Calculated properties

Within r²SCAN, CsCl-type MgRh (space group Pm-3m) is found to have a product λ⟨ω²⟩ of EPC constant and mean square phonon frequency of 63 meV² and a logarithmic average phonon frequency ω_log in r2SCAN, including any spin-orbit correction of 14.7 meV.